According to PBEsol, CoRu2Sb (cobalt ruthenium antimonide) (#225) (+3% biaxial strain in the (111) plane, other dimensions held) has a μ_orb of the most magnetic element of 0.156 μ_B, a strain energy of 38.48 meV per atom and an average in-plane stress (tensile positive) of 13.61 GPa.

At the rVV10 level, Mn2CoGe (manganese cobalt germanide) (#123) (-1.5% biaxial strain in the (001) plane) shows a μ_orb of the most magnetic element of 0.016 μ_B, a strain energy of 4.900 meV per atom and an average in-plane stress (tensile positive) of -4.193 GPa.

According to r2SCAN, the Nb-Co-Pt compound NbCo4Pt (#216) (+1.5% biaxial strain in the (001) plane) (remark: doubtful) has a μ_orb of the most magnetic element of 0.046 μ_B, a strain energy of 5.160 meV per atom and an average in-plane stress (tensile positive) of 4.465 GPa.

At the PBEsol level, the Fe-Co compound Fe2Co (#164) (-1.2% biaxial strain in the (0001) plane) shows a μ_orb of the most magnetic element of 0.051 μ_B, a strain energy of 4.749 meV per atom and an average in-plane stress (tensile positive) of -5.547 GPa.